{"compound": "orthorhombic Rh-Ir compound RhIr₂", "space_group": "Immm, #71", "method": "r²SCAN", "remark": "metallic, and in good metals electrons carry most of the heat", "κ_e (Wiedemann–Franz, 300 K) [W/(m K)]": 110, "ratio of bulk to shear moduli (K/G)": 1.62, "longitudinal sound velocity [km/s]": 5.75, "v_t [km/s]": 3.34, "v_m [km/s]": 3.71, "Debye temperature θ_D [K]": 458, "amorphous limit of the lattice thermal conductivity [W/(m K)]": 1.2}
{"compound": "tetragonal Ag-Au compound AgAu", "space_group": "I4₁/amd, #141", "method": "r²SCAN", "remark": "metallic, and in good metals electrons carry most of the heat", "κ_e (Wiedemann–Franz, 300 K) [W/(m K)]": 240, "ratio of bulk to shear moduli (K/G)": 4.35, "longitudinal sound velocity [km/s]": 3.38, "v_t [km/s]": 1.42, "v_m [km/s]": 1.60, "Debye temperature θ_D [K]": 184, "amorphous limit of the lattice thermal conductivity [W/(m K)]": 0.51}
{"compound": "B1 ThAs", "method": "r2SCAN+rVV10", "remark": "metallic, and in good metals electrons carry most of the heat", "electronic thermal conductivity at room temperature from the Wiedemann–Franz law (r2SCAN) [W/(m K)]": 42, "ratio of bulk to shear moduli (K/G)": 2.09, "longitudinal sound velocity [km/s]": 4.34, "v_t [km/s]": 2.35, "v_m [km/s]": 2.62, "Debye temperature θ_D [K]": 260, "amorphous limit of the lattice thermal conductivity [W/(m K)]": 0.56}
{"compound": "Hf3Ge2", "space_group": "P4/mbm", "method": "r²SCAN", "remark": "metallic, and in good metals electrons carry most of the heat", "κ_e (Wiedemann–Franz, 300 K) [W/(m K)]": 16, "ratio of bulk to shear moduli (K/G)": 1.54, "longitudinal sound velocity [km/s]": 4.71, "v_t [km/s]": 2.78, "v_m [km/s]": 3.08, "Debye temperature θ_D [K]": 345, "amorphous limit of the lattice thermal conductivity [W/(m K)]": 0.81}
{"compound": "CaScPd2", "space_group": "P4/mmm", "method": "r²SCAN", "remark": "metallic, and in good metals electrons carry most of the heat", "κ_e at room temperature (Wiedemann–Franz, PBEsol) [W/(m K)]": 83, "ratio of bulk to shear moduli (K/G)": 2.53, "longitudinal sound velocity [km/s]": 4.40, "v_t [km/s]": 2.24, "v_m [km/s]": 2.51, "Debye temperature θ_D [K]": 276, "amorphous limit of the lattice thermal conductivity [W/(m K)]": 0.68}
{"compound": "orthorhombic zirconium niobium phosphide (ZrNbP)", "space_group": "Pnma, #62", "method": "r²SCAN", "remark": "metallic, and in good metals electrons carry most of the heat", "κ_e (Wiedemann–Franz, 300 K) [W/(m K)]": 20, "ratio of bulk to shear moduli (K/G)": 1.68, "longitudinal sound velocity [km/s]": 6.81, "v_t [km/s]": 3.92, "v_m [km/s]": 4.35, "Debye temperature θ_D [K]": 503, "amorphous limit of the lattice thermal conductivity [W/(m K)]": 1.2}
{"compound": "cubic Sr-La-Mg-In compound SrLaMgIn", "space_group": "F-43m, #216", "method": "r²SCAN", "remark": "metallic, and in good metals electrons carry most of the heat", "κ_e at room temperature (Wiedemann–Franz, PBEsol) [W/(m K)]": 14, "ratio of bulk to shear moduli (K/G)": 1.66, "longitudinal sound velocity [km/s]": 3.68, "v_t [km/s]": 2.13, "v_m [km/s]": 2.36, "Debye temperature θ_D [K]": 220, "amorphous limit of the lattice thermal conductivity [W/(m K)]": 0.43}
{"compound": "rhombohedral yttrium hafnium nitride (YHfN₂)", "space_group": "R-3m, #166", "method": "r²SCAN", "remark": "metallic, and in good metals electrons carry most of the heat", "κ_e (Wiedemann–Franz, 300 K) [W/(m K)]": 60, "ratio of bulk to shear moduli (K/G)": 1.36, "longitudinal sound velocity [km/s]": 6.82, "v_t [km/s]": 4.15, "v_m [km/s]": 4.59, "Debye temperature θ_D [K]": 583, "amorphous limit of the lattice thermal conductivity [W/(m K)]": 1.5}
{"compound": "LaZnAl2Si", "space_group": "I4mm", "method": "r²SCAN", "remark": "metallic, and in good metals electrons carry most of the heat", "κ_e (Wiedemann–Franz, 300 K) [W/(m K)]": 29, "ratio of bulk to shear moduli (K/G)": 1.95, "longitudinal sound velocity [km/s]": 5.39, "v_t [km/s]": 2.97, "v_m [km/s]": 3.31, "Debye temperature θ_D [K]": 367, "amorphous limit of the lattice thermal conductivity [W/(m K)]": 0.87}
{"compound": "orthorhombic Ca-Pd-Cd compound Ca₂Pd₂Cd", "space_group": "Immm, #71", "method": "r²SCAN", "remark": "metallic, and in good metals electrons carry most of the heat", "κ_e (Wiedemann–Franz, 300 K) [W/(m K)]": 88, "ratio of bulk to shear moduli (K/G)": 2.64, "longitudinal sound velocity [km/s]": 4.06, "v_t [km/s]": 2.04, "v_m [km/s]": 2.28, "Debye temperature θ_D [K]": 240, "amorphous limit of the lattice thermal conductivity [W/(m K)]": 0.57}
{"compound": "hexagonal Pt-Ag compound PtAg₅", "space_group": "P-62m, #189", "method": "r²SCAN", "remark": "metallic, and in good metals electrons carry most of the heat", "κ_e (Wiedemann–Franz, 300 K) [W/(m K)]": 260, "ratio of bulk to shear moduli (K/G)": 3.49, "longitudinal sound velocity [km/s]": 3.77, "v_t [km/s]": 1.71, "v_m [km/s]": 1.93, "Debye temperature θ_D [K]": 224, "amorphous limit of the lattice thermal conductivity [W/(m K)]": 0.61}
{"compound": "tetragonal vanadium ruthenium germanide (V₅RuGe₂)", "space_group": "P-4m2, #115", "method": "r²SCAN", "remark": "metallic, and in good metals electrons carry most of the heat", "κ_e (Wiedemann–Franz, 300 K) [W/(m K)]": 10, "ratio of bulk to shear moduli (K/G)": 1.78, "longitudinal sound velocity [km/s]": 6.94, "v_t [km/s]": 3.93, "v_m [km/s]": 4.37, "Debye temperature θ_D [K]": 551, "amorphous limit of the lattice thermal conductivity [W/(m K)]": 1.5}